PBE0-D3(BJ)/SMD//B3LYP-D4 with no outer waters run on aqueous conversion of [Sn(C2H8N2)(H2O)2]²⁺ (distorted seesaw, singlet, ligand bound by 2 amine N) to [Sn(C2H9N2)(OH)(H2O)3]²⁺ (square pyramidal, singlet, ligand bound by 1 amine N, protonated at amine N), balanced by liquid water; ligand, in any protonation state: ethylenediamine (remark: not checked against measurements) finished: standard Gibbs energy change at 25 °C = 20.3 kJ/mol
r2SCAN-D4/SMD//B3LYP-D4 with no outer waters run on aqueous conversion of [Au(C2O4)(OH)(H2O)] (square planar, singlet, ligand bound by 2 carboxyl O) to [Au(C2HO4)(OH)2(H2O)] (square planar, singlet, ligand bound by 1 carboxyl O, protonated at carboxyl O), balanced by liquid water; ligand, in any protonation state: oxalate (remark: not checked against measurements) finished: standard Gibbs energy change at 25 °C = 22.0 kJ/mol
PBE0-D3(BJ)/SMD//B3LYP-D4 with no outer waters run on aqueous conversion of [Ru(C3H5O3)(H2O)4]²⁺ (octahedral, doublet, ligand bound by 1 alcohol OH and 1 carboxyl O, protonated at coordinated alcohol O) to [Ru(C3H5O3)(H2O)5]²⁺ (octahedral, doublet, ligand bound by 1 alcohol O, protonated at carboxyl O), balanced by liquid water; ligand, in any protonation state: L-lactate (remark: not checked against measurements) finished: standard Gibbs energy change at 25 °C = 8.6 kJ/mol
PBE0-D3(BJ)/SMD//B3LYP-D4 with no outer waters run on aqueous conversion of [FeCl3(H2O)2]⁻ (trigonal bipyramidal, quintet) to [FeCl3(H2O)3]⁻ (octahedral, quintet), water gained or lost referenced to the liquid (remark: not checked against measurements) finished: standard Gibbs energy change at 25 °C = 24.2 kJ/mol
r2SCAN-D4/SMD//B3LYP-D4 with no outer waters run on the aqueous conversion of [Cu(C2F3O2)(H2O)3] (distorted tetrahedral, singlet, ligand bound by 1 carboxyl O) to [Cu(C2F3O2)(H2O)2] (T-shaped, singlet, ligand bound by 1 carboxyl O), balanced by liquid water; ligand, in any protonation state: trifluoroacetate (remark: not checked against measurements) finished: standard Gibbs energy change at 25 °C = -6.7 kJ/mol
ωB97M-V/SMD//B3LYP-D4 with 12 explicit outer waters and a learned potential's vibrations run on aqueous conversion of [Ru(HO2)2(OH)2(H2O)2] (octahedral, triplet, ligand bound by 2 O, protonated at O ×2) to [Ru(HO2)2(OH)2(H2O)2] (octahedral, singlet, ligand bound by 2 O, protonated at O ×2), ligand, in any protonation state: peroxide (remark: not checked against measurements; unsure by about 10 kJ/mol) finished: standard Gibbs energy change at 25 °C = 15.0 kJ/mol
r2SCAN-D4/SMD//B3LYP-D4 with no outer waters run on aqueous conversion of [Zn(C2H2N3)(H2O)5]⁺ (octahedral, singlet, ligand bound by 1 ring N) to [Zn(C2H2N3)(H2O)4]⁺ (trigonal bipyramidal, singlet, ligand bound by 1 ring N), balanced by liquid water; ligand, in any protonation state: 1,2,4-triazole (remark: not checked against measurements) finished: standard Gibbs energy change at 25 °C = 0.0 kJ/mol
LC-ωPBE-D3(BJ)/SMD//B3LYP-D4 with no outer waters run on aqueous conversion of [Pb(C6H5O7)(H2O)2]⁻ (roughly square pyramidal, singlet, ligand bound by 1 alcohol OH and 2 carboxyl O, protonated at coordinated alcohol O) to [Pb(C6H5O7)(H2O)]⁻ (seesaw, singlet, ligand bound by 1 alcohol OH and 2 carboxyl O, protonated at coordinated alcohol O), balanced by liquid water; ligand, in any protonation state: citrate (remark: not checked against measurements) finished: standard Gibbs energy change at 25 °C = -6.6 kJ/mol